First-principles data

[PBEsol ΔSCF on r2SCAN+rVV10 geometries] F-covered Si(100)-p(2×1) with all dimers doubly occupied (one F per dimer Si), surface Si atom (bonded to F and 2 Si, and to O of the adsorbate; 1.4 Å below the adsorbate-free surface's top heavy atom) beside reacted CoCp(CO)2 (inserted into a surface Si-Si bond), coverage 0.85 × 10¹⁴ cm⁻² (remark: its lab check passed, but had no case like this; other products may be lower): Si 2p3/2 core ionization energy (relative to the vacuum level of the surface with no adsorbate, calibrated using one experimental peak) = 107.37 eV, Si 2p3/2 BE shift from the substrate signal = 1.73 eV
[r2SCAN ΔSCF on r2SCAN+rVV10 geometries] bare CoSi2(111), ending in a Si-Co-Si trilayer, Si atom (bonded to 4 O, and to Co of the surface) of intact adsorbed Si(OEt)4, coverage 0.91 per nm² (remark: its lab check passed, but had no case like this): BE(Si 2p3/2) relative to the Fermi edge with single-line experimental calibration = 102.34 eV, Si 2p3/2 BE shift from the substrate signal = 2.95 eV, initial-state Si 2p3/2 chemical shift referenced to the substrate signal = 2.06 eV, final-state contribution to the Si 2p3/2 core-level shift relative to the substrate peak = 0.89 eV
[r2SCAN ΔSCF on r2SCAN+rVV10 geometries] α-cristobalite SiO2(101) with 4.9 single silanols per nm², Si atom (in SiH2; bonded to 2 H, and to O and Si of the surface) of reacted SiH2 (turned into H3OSi (with OH from the slab, on Si)), coverage 0.61 per nm² (remark: its lab check passed, but had no case like this; other products may be lower): Si 2p3/2 core ionization energy (relative to the vacuum level of the surface with no adsorbate, calibrated using one experimental peak) = 106.78 eV, Si 2p3/2 BE shift from the substrate signal = -1.86 eV, initial-state Si 2p3/2 chemical shift referenced to the substrate signal = -1.47 eV, final-state contribution to the Si 2p3/2 core-level shift relative to the substrate peak = -0.39 eV
[r2SCAN ΔSCF on r2SCAN+rVV10 geometries] bare NiSi(010), in the setting Pnma, whose b is the shortest axis, surface Si atom (bonded to 4 Ni and Si, and to C of the adsorbate; 0.1 Å above the adsorbate-free surface's top heavy atom) beside intact adsorbed EtCOOH, coverage 0.89 per nm² (remark: its lab check passed, but had no case like this; the thin slab distorts; the surface is metastable, as it has a lower form; at best metastable, as a reacted form is lower; a bond of the surface opens): BE(Si 2p3/2) relative to the Fermi edge with single-line experimental calibration = 99.16 eV, Si 2p3/2 BE shift from the substrate signal = -0.41 eV, initial-state Si 2p3/2 chemical shift referenced to the substrate signal = -0.47 eV, final-state contribution to the Si 2p3/2 core-level shift relative to the substrate peak = 0.06 eV
[r2SCAN ΔSCF on r2SCAN+rVV10 geometries] adsorbate-free β-Si3N4(0001), surface Si atom (bonded to 3 N, and to Cl of the adsorbate; 0.2 Å below the adsorbate-free surface's top heavy atom) beside reacted SiMe3Cl (split into C3H8Si (on N and Si), H (on N) and Cl (on Si)), coverage 0.67 × 10¹⁴ cm⁻² (remark: its lab check passed, but had no case like this; the surface is metastable, as it has a lower form; other products may be lower): Si 2p3/2 core ionization energy (relative to the vacuum level of the surface with no adsorbate, calibrated using one experimental peak) = 107.59 eV, Si 2p3/2 BE shift from the substrate signal = 0.78 eV, initial-state Si 2p3/2 chemical shift referenced to the substrate signal = 0.76 eV, final-state contribution to the Si 2p3/2 core-level shift relative to the substrate peak = 0.02 eV